r2SCAN predicts that Sc2MgAl (space group P4/mmm) has a ⟨q_Bader⟩(Sc) of 1.17 e and a ⟨q_Bader⟩(Al) of -2.62 e.